First-principles data

* C40 TaSi2 (P6_422, No. 181): HSEsol theoretical band-gap energy 0.00 eV [lab value: band gap = 0 eV (a metal, no gap)]
* triclinic indium niobium oxide InNbO4 (P-1, No. 2): DFT-PBEsol energy relative to the ordered P2/c structure 48.27 meV/atom